First-principles data

strontium niobium vanadium oxide Sr₂₄Nb₁₅VO₆₄ (space group R3m, #160)
functional: hybrid DFT (HSE06)
calculated band gap Eg: 5.6 eV

Y-Mg-Ni compound YMg₃Ni (space group Cmcm, #63)
functional: r2SCAN+rVV10
mean specific surface energy of the Wulff polyhedron: 1.056 J/m²
area fraction of the dominant facet family in the Wulff shape: 37 %
equilibrium morphology flatness: 1.04
elongation of the equilibrium crystal habit: 1.01
sphericity of the equilibrium crystal shape: 0.94
formation energy E_f of 5 nm NPs: 0.017 eV/atom